Co substituting for Al at the Σ3 (112)[1-10] symmetric tilt grain boundary of L1₂ Al3Sc, 0.61 solute atoms/nm² by PBEsol + Landauer transport (remark: the same calculation in r2SCAN missed its lab check on pure metals' clean boundaries; what a magnetic solute adds depends strongly on the functional; the functionals differ on the solute's moment; may not be converged; its magnetic state is unsure) => specific resistance of one spin channel alone (spin up) 3.88 fΩ m², specific resistance of one spin channel alone (spin down) 3.88 fΩ m²